First-principles data

RbSe3Br (No. 160) | GGA-PBEsol (remark: doubtful) | hole eff. mass (directional harmonic avg.): 2.409 m₀
Cd2HgZnS4 (P3m1) | r²SCAN | hole eff. mass (directional harmonic avg.): 0.343 m₀